Simulation summary

r2SCAN meta-GGA run on YPt4In4 (P63/mmc) finished: wavenumber shift per unit pressure of the highest-lying mode = 3.0 cm-1/GPa, mode Grüneisen parameter γ of the highest optical phonon = 2.24, lowest Grüneisen parameter among modes from 50 cm-1 upward = 1.3, K = 132 GPa
r2SCAN meta-GGA run on GaAl4Sb5 (Imm2) finished: mean static relative permittivity εs = 12.2, mean energy ⟨ħω⟩ of the polar phonon modes = 37 meV, ⟨ħω_ph⟩ = 24 meV
r2SCAN+rVV10 run on monoclinic ordered Cd0.5Zn0.5Te0.5Se0.5 (#9) finished: root-mean-square displacement of Cd along one axis at 0 K = 0.047 Å, root-mean-square displacement of Zn along one axis at 0 K = 0.050 Å, root-mean-square displacement of Te along one axis at 0 K = 0.041 Å, root-mean-square displacement of Se along one axis at 0 K = 0.044 Å
r2SCAN meta-GGA run on V2O5 (Cc) (remark: signs depend on the cell's orientation) finished: piezoelectric polarisation per unit strain, e11 = -0.51 C m⁻², piezoelectric polarisation per unit strain, e12 = -0.07 C m⁻², piezoelectric polarisation per unit strain, e13 = -0.09 C m⁻², piezoelectric polarisation per unit strain, e15 = -0.16 C m⁻², piezoelectric polarisation per unit strain, e24 = -0.01 C m⁻², piezoelectric polarisation per unit strain, e26 = -0.22 C m⁻²
r2SCAN+rVV10 run on trigonal Mg2In2Se5 (magnesium indium selenide) (#164) finished: average self-force constant of Mg = 66 N/m, average self-force constant of In = 149 N/m, average self-force constant of Se = 106 N/m
r2SCAN+rVV10 run on beta-CsBiS2 finished: S a-axis RMS displacement at 298 K = 0.200 Å, u_rms(S) along b at 298 K = 0.151 Å, rms thermal displacement of S atoms parallel to c at 298 K = 0.183 Å
r2SCAN meta-GGA run on SrNi12B6 (R-3m) finished: wavenumber shift per unit pressure of the highest-lying mode = 5.3 cm-1/GPa, mode Grüneisen parameter γ of the highest optical phonon = 1.58, lowest Grüneisen parameter among modes from 50 cm-1 upward = 0.2, K = 186 GPa
r2SCAN and r2SCAN+rVV10 run on GaSe2 (P1) finished: ε(0) = 12